compound & symmetry & theory & theoretical smallest direct gap [eV] \\
\hline
CsVCl6 (cesium vanadium chloride) & C2/m & HSE03 & 1.834 \\